With r2SCAN + T-matrix and Boltzmann transport, we obtain for Fe on C's site in 3C-SiC in F-43m (charge +3, 3 unpaired electrons, Fe relaxed off the site, like an interstitial beside a vacancy, no free-carrier scattering, 1e20 defects/cm³) (remark: this method missed its lab check on dopants that give free carriers; the defect's scattering is probably a little low; leaves out scattering by the defect's spin or reorientation) an avg. phonon-defect relaxation rate 1/τ_def (f = 2 THz) of 0.73 ns⁻¹, an avg. phonon-defect relaxation rate 1/τ_def (f = 3 THz) of 6.7 ns⁻¹, an avg. phonon-defect relaxation rate 1/τ_def (f = 4 THz) of 150 ns⁻¹, an avg. phonon-defect relaxation rate 1/τ_def (f = 6 THz) of 210 ns⁻¹, an avg. phonon-defect relaxation rate 1/τ_def (f = 8 THz) of 230 ns⁻¹ and an avg. phonon-defect relaxation rate 1/τ_def (f = 12 THz) of 180 ns⁻¹.
With r2SCAN + T-matrix and Boltzmann transport, we obtain for La on Ga's site in wurtzite GaN in P63mc (charge +1, 1 unpaired electron, no free-carrier scattering, 1e20 defects/cm³) (remark: this method missed its lab check on dopants that give free carriers; the defect's scattering is probably a little low; leaves out scattering by the defect's spin or reorientation; rough, as its electronic state depends on the k-points; sensitive to a small gap between the defect's levels) an avg. phonon-defect relaxation rate 1/τ_def (f = 1 THz) of 1.7 ns⁻¹, an avg. phonon-defect relaxation rate 1/τ_def (f = 1.5 THz) of 150 ns⁻¹, an avg. phonon-defect relaxation rate 1/τ_def (f = 2 THz) of 75 ns⁻¹, an avg. phonon-defect relaxation rate 1/τ_def (f = 3 THz) of 100 ns⁻¹, an avg. phonon-defect relaxation rate 1/τ_def (f = 4 THz) of 56 ns⁻¹ and an avg. phonon-defect relaxation rate 1/τ_def (f = 6 THz) of 63 ns⁻¹.
With HSE06 (partly with r2SCAN force constants) + T-matrix and Boltzmann transport, we obtain for a Hf atom occupying a Si lattice site in β-silicon nitride (charge -2, no free-carrier scattering, 1e20 defects/cm³) (remark: the same calculation in r2SCAN missed its lab check on dopants that give free carriers; the defect's scattering is probably a little low; this method makes the pure crystal's conductivity far too high) an avg. phonon-defect relaxation rate 1/τ_def (f = 2 THz) of 11 ns⁻¹, an avg. phonon-defect relaxation rate 1/τ_def (f = 3 THz) of 370 ns⁻¹, an avg. phonon-defect relaxation rate 1/τ_def (f = 4 THz) of 380 ns⁻¹, an avg. phonon-defect relaxation rate 1/τ_def (f = 6 THz) of 260 ns⁻¹, an avg. phonon-defect relaxation rate 1/τ_def (f = 8 THz) of 220 ns⁻¹ and an avg. phonon-defect relaxation rate 1/τ_def (f = 12 THz) of 210 ns⁻¹.
With HSE06 (partly with r2SCAN force constants) + T-matrix and Boltzmann transport, we obtain for Al on Zr's site in monoclinic ZrO2 in P21/c (charge -1, no free-carrier scattering, 1e20 defects/cm³) (remark: the same calculation in r2SCAN missed its lab check on dopants that give free carriers; the defect's scattering is probably a little low; the host's anharmonic force constants fit less well than usual) an avg. phonon-defect relaxation rate 1/τ_def (f = 3 THz) of 57 ns⁻¹.
Calculations on interstitial C in monoclinic gallia (charge +4, no free-carrier scattering, 1e20 defects/cm³) with PBEsol (partly with r2SCAN force constants) + T-matrix and Boltzmann transport (remark: the same calculation in r2SCAN missed its lab check on dopants that give free carriers; the defect's scattering is probably a little low; the longest shear waves are probably too slow; rough, as a distortion around the defect is nearly unstable) yield an avg. phonon-defect relaxation rate 1/τ_def (f = 1 THz) of 450 ns⁻¹.
Calculations on a Cr atom occupying an Al lattice site in wurtzite aluminum nitride (charge -1, 4 unpaired electrons, no free-carrier scattering, 1e20 defects/cm³) with r2SCAN + T-matrix and Boltzmann transport (remark: this method missed its lab check on dopants that give free carriers; the defect's scattering is probably a little low; leaves out scattering by the defect's spin or reorientation) yield an avg. phonon-defect relaxation rate 1/τ_def (f = 2 THz) of 2.4 ns⁻¹, an avg. phonon-defect relaxation rate 1/τ_def (f = 3 THz) of 120 ns⁻¹, an avg. phonon-defect relaxation rate 1/τ_def (f = 4 THz) of 110 ns⁻¹, an avg. phonon-defect relaxation rate 1/τ_def (f = 6 THz) of 98 ns⁻¹, an avg. phonon-defect relaxation rate 1/τ_def (f = 8 THz) of 92 ns⁻¹ and an avg. phonon-defect relaxation rate 1/τ_def (f = 12 THz) of 110 ns⁻¹.
Calculations on As on O's site in alpha-Al2O3 in R-3c (neutral, 1 unpaired electron, 1e20 defects/cm³) with HSE06 (partly with r2SCAN force constants) + T-matrix and Boltzmann transport (remark: the same calculation in r2SCAN missed its lab check; leaves out scattering by the defect's spin or reorientation) yield an avg. phonon-defect relaxation rate 1/τ_def (f = 2 THz) of 3.2 ns⁻¹, an avg. phonon-defect relaxation rate 1/τ_def (f = 3 THz) of 60 ns⁻¹, an avg. phonon-defect relaxation rate 1/τ_def (f = 4 THz) of 160 ns⁻¹, an avg. phonon-defect relaxation rate 1/τ_def (f = 6 THz) of 250 ns⁻¹, an avg. phonon-defect relaxation rate 1/τ_def (f = 8 THz) of 200 ns⁻¹ and an avg. phonon-defect relaxation rate 1/τ_def (f = 12 THz) of 220 ns⁻¹.
Calculations on an Ir atom occupying an In lattice site in indium gallium zinc oxide (ZnInGaO4) in R3m (ordered model, neutral, 1e20 defects/cm³) with HSE06 (partly with r2SCAN force constants) + T-matrix and Boltzmann transport (remark: the same calculation in r2SCAN missed its lab check; the real, disordered material conducts heat much less well) yield an avg. phonon-defect relaxation rate 1/τ_def (f = 0.5 THz) of 0.010 ns⁻¹, an avg. phonon-defect relaxation rate 1/τ_def (f = 1 THz) of 0.14 ns⁻¹, an avg. phonon-defect relaxation rate 1/τ_def (f = 1.5 THz) of 0.62 ns⁻¹, an avg. phonon-defect relaxation rate 1/τ_def (f = 2 THz) of 1.3 ns⁻¹, an avg. phonon-defect relaxation rate 1/τ_def (f = 3 THz) of 32 ns⁻¹ and an avg. phonon-defect relaxation rate 1/τ_def (f = 4 THz) of 21 ns⁻¹.
With HSE06 (partly with r2SCAN force constants) + T-matrix and Boltzmann transport, we obtain for a Mo atom occupying a B lattice site in cubic boron arsenide (neutral, 1 unpaired electron, 1e20 defects/cm³) (remark: the same calculation in r2SCAN missed its lab check; leaves out scattering by the defect's spin or reorientation; rough, as its electronic state depends on the k-points) an avg. phonon-defect relaxation rate 1/τ_def (f = 1.5 THz) of 1.1 ns⁻¹, an avg. phonon-defect relaxation rate 1/τ_def (f = 2 THz) of 5.8 ns⁻¹, an avg. phonon-defect relaxation rate 1/τ_def (f = 3 THz) of 280 ns⁻¹, an avg. phonon-defect relaxation rate 1/τ_def (f = 4 THz) of 94 ns⁻¹, an avg. phonon-defect relaxation rate 1/τ_def (f = 6 THz) of 80 ns⁻¹ and an avg. phonon-defect relaxation rate 1/τ_def (f = 8 THz) of 46 ns⁻¹.
Calculations on Fe on Al's site in AlSb in F-43m (neutral, 5 unpaired electrons, 1e20 defects/cm³) with r2SCAN + T-matrix and Boltzmann transport (remark: this method missed its lab check; leaves out scattering by the defect's spin or reorientation) yield an avg. phonon-defect relaxation rate 1/τ_def (f = 0.5 THz) of 0.037 ns⁻¹, an avg. phonon-defect relaxation rate 1/τ_def (f = 1 THz) of 0.73 ns⁻¹, an avg. phonon-defect relaxation rate 1/τ_def (f = 1.5 THz) of 7.8 ns⁻¹, an avg. phonon-defect relaxation rate 1/τ_def (f = 2 THz) of 25 ns⁻¹ and an avg. phonon-defect relaxation rate 1/τ_def (f = 3 THz) of 32 ns⁻¹.
Calculations on a vanadium atom occupying an In lattice site in w-indium(III) nitride (charge +2, no free-carrier scattering, 1e20 defects/cm³) with PBEsol (partly with r2SCAN force constants) + T-matrix and Boltzmann transport (remark: the same calculation in r2SCAN missed its lab check on dopants that give free carriers; the defect's scattering is probably a little low; the change in the bonds probably reaches beyond the atoms calculated; from a small supercell, whose images affect the defect strongly; the host's gap nearly or wholly closes in this functional) yield an avg. phonon-defect relaxation rate 1/τ_def (f = 0.5 THz) of 0.017 ns⁻¹, an avg. phonon-defect relaxation rate 1/τ_def (f = 1 THz) of 0.30 ns⁻¹, an avg. phonon-defect relaxation rate 1/τ_def (f = 1.5 THz) of 1.9 ns⁻¹, an avg. phonon-defect relaxation rate 1/τ_def (f = 2 THz) of 7.8 ns⁻¹, an avg. phonon-defect relaxation rate 1/τ_def (f = 3 THz) of 48 ns⁻¹ and an avg. phonon-defect relaxation rate 1/τ_def (f = 4 THz) of 77 ns⁻¹.
Calculations on a substitutional Ir impurity in diamond-cubic germanium in Fd-3m (charge -1, no free-carrier scattering, 1e20 defects/cm³) with PBEsol (partly with r2SCAN force constants) + T-matrix and Boltzmann transport (remark: the same calculation in r2SCAN missed its lab check on dopants that give free carriers; rough, as its electronic state depends on the k-points; the host's gap nearly or wholly closes in this functional; the force constants are rough; sensitive to a small gap between the defect's levels) yield an avg. phonon-defect relaxation rate 1/τ_def (f = 0.5 THz) of 7.2 ns⁻¹, an avg. phonon-defect relaxation rate 1/τ_def (f = 1 THz) of 45 ns⁻¹, an avg. phonon-defect relaxation rate 1/τ_def (f = 1.5 THz) of 54 ns⁻¹, an avg. phonon-defect relaxation rate 1/τ_def (f = 2 THz) of 75 ns⁻¹, an avg. phonon-defect relaxation rate 1/τ_def (f = 3 THz) of 63 ns⁻¹ and an avg. phonon-defect relaxation rate 1/τ_def (f = 4 THz) of 26 ns⁻¹.